Crystal	Symmetry	Theory	net spin moment [Bohr magnetons per atom]
Zn2GeO4	No. 122	DFT (r2SCAN)	0.0